At the r2SCAN+rVV10 level, C8H8AgN3O3 (space group P-1) shows a ⟨q_Bader⟩(Ag) of 0.66 e, a ⟨q_Bader⟩(C) of 0.36 e, a ⟨q_Bader⟩(O) of -1.27 e, a ⟨q_Bader⟩(N) of -0.54 e and a ⟨q_Bader⟩(H) of 0.23 e.
According to r2SCAN+rVV10, PdPt3S8 (space group R-3m) has a conduction-band density-of-states effective mass of 0.88 mₑ, a conduction band effective density of states Nc at 300 K of 2.1e+19 per cm³, a ΔE to next CB of 0.56 eV, a valence-band hole effective mass of 1.4 mₑ, an effective hole mass for density of states calculations of 8.0 mₑ and an effective density of states in the valence band at 300 K of 5.7e+20 per cm³.
According to r²SCAN, Ba2Au4Ge3Sb (space group P-4m2) has a volume-normalised absorption cross-section of a small spherical particle in water over 400–700 nm of 19 μm²/μm³ and a volume-normalised absorption cross-section of a small spherical particle in water over 700–1350 nm of 7.5 μm²/μm³.
According to r²SCAN, Ti4AuGeC2 (space group P-6m2) has a 4p orbital population per Ge atom (occupied states) of 2.9, an occupied Ge 4p band centre relative to EF of -3.17 eV, a 2p orbital population per C atom (occupied states) of 3.4 and an occupied C 2p band centre relative to EF of -3.50 eV.